amorphous In-Ga-Zn-O (In:Ga:Zn = 5:1:6), O atom (bonded to 4 Zn; 2.75 Å from the defect) at interstitial H (charge +1; as a hydroxyl; nearest metals Zn at 2.5 Å, Zn at 2.6 Å, In at 2.6 Å, In at 2.6 Å and In at 2.8 Å) / DFT (r2SCAN) (remark: not checked against measurements; a learned potential made the glass; without the cell's charged background, about 0.2 eV higher per unit of positive charge; with the core hole its sign may differ) / initial-state oxygen 1s core-electron binding energy minus its mean value in the film without defects: 0.06 eV / initial-state oxygen 1s core-electron binding energy minus that of the same atom without the defect: -0.03 eV
CCHCHCHCO adsorbed on the Rh(111) surface precovered with 7.9 × 10^14 O atoms/cm², 1.01 nm² cell / RPBE//rev-vdW-DF2 (remark: the same calculation in rev-vdW-DF2 missed its lab check on clean surfaces; the layer rearranges into a higher form than its reference, and a lower one may exist; the search may have missed a lower arrangement of the layer) / formation energy relative to CH$_{4}$(g), H$_{2}$O(g) and H$_{2}$(g): 9.25 eV / adsorption energy difference from the bare surface (positive if weaker): 2.09 eV
S transport along the Σ11 (113)/[1$\bar{1}$0] symmetric tilt grain boundary in face-centred cubic Cu / DFT (PBEsol) (remark: the same calculation in r2SCAN missed its lab check) / energy of substitutional S relative to the lowest-energy S configuration there: 0.00 eV / substitutional sulfur–copper vacancy pair energy relative to the most stable sulfur state there: 0.65 eV / relative energy of the S interstitial or interstitialcy, referenced to the most stable S state there: 0.62 eV
[Cu(C$_{2}$H$_{3}$N)(H$_{2}$O)$_{5}$]2+ (solvent: water), octahedral, doublet, ligand bound by 1 N; ligand, in any protonation state: acetonitrile / B3LYP-D4/C-PCM with no outer waters / maximum harmonic frequency ω$_{max}$: 3841 cm^-1
wet chemical oxidation of the Si-Ge bond in SiGe (cluster model SiF$_{3}$-GeH$_{3}$) by HO$_{2}$⁻ in water, 3 further explicit waters, etchant at 1 mol/L, multistep oxidation / PBE0-D3(BJ)/SMD//B3LYP-D4 (remark: this method missed its lab check; no saddle was found, so a constrained structure stands in for it) / relative Gibbs energy of TS1 (Si-O formation, 25 °C, separated reactants taken as zero): 22.7 kJ mol⁻¹
amorphous In-Ga-Zn-O (In:Ga:Zn = 2:1:2), 11 non-hydroxyl O atoms (those within 4 Å of the defect) at interstitial H (charge -1; as a hydroxyl; nearest metals Zn at 2.4 Å, In at 2.5 Å, Zn at 2.7 Å, Zn at 2.7 Å and In at 2.9 Å) / DFT (r2SCAN) (remark: not checked against measurements; a learned potential made the glass; metals trap two of the electrons, and in HSE06 such forms are almost never as stable as charge +1; includes a lasting rearrangement of the glass; without the cell's charged background, about 0.2 eV higher per unit of positive charge) / average defect-induced change in the initial-state O 1s binding energy of the same atoms: 0.24 eV
CO + bare rutile SnO$_{2}$(110) system, coverage 0.78 per nm², intact / rev-vdW-DF2//r2SCAN+rVV10 (remark: electrons probably enter the slab's conduction band, so it's sensitive to the cell and method; a lower structure may have been missed; depends on the slab's thickness; a bond of the surface opens) / E$_{ads}$ (negative for stable adsorption): -1.20 eV
monoclinic HfO2(001) on amorphous SiO2, O atom (bonded to 3 Hf at 2.06 to 2.16 Å; 3.5 Å from the defect's centre; 3.1 Å into the monoclinic HfO2 from the interface) at an O vacancy with added 2 H (charge +2; 0.9 Å into the monoclinic HfO2 from the interface) in a stack / r2SCAN ΔSCF on HSE06 geometries (remark: atoms' shifts narrowly missed their lab check; one small model of the interface) / ΔBE (O 1s, same atom, with defect minus without): 0.57 eV